DFT results

PBEsol ΔSCF on HSE06 geometries predicts that a Si atom (bonded to 1 H at 1.48 Å, 2 O at 1.64 to 1.65 Å and 1 Si at 2.31 Å; bonded to the added H; 0.2 Å into the Si0.75Ge0.25 from the interface) at interstitial H (charge 0; spin moment 1 μB; 0.6 Å into the amorphous SiO2 from the interface) in a stack of SiO2 on the (001) surface of Si0.75Ge0.25 constrained in plane to the silicon lattice (remark: atoms' shifts narrowly missed their lab check; one small model of the interface; the alloy is an ordered stand-in; includes a wider rearrangement of the stack; the frozen core made Si's shifts 12% too large in test molecules) has an initial-state (IS) core-level shift ΔEIS of Si 2p, with the mean binding energy inside the defect-free Si0.75Ge0.25 taken as zero of 0.62 eV and a Si 2p final-state shift vs. the average peak position in the interior of the pristine Si0.75Ge0.25 of 1.10 eV.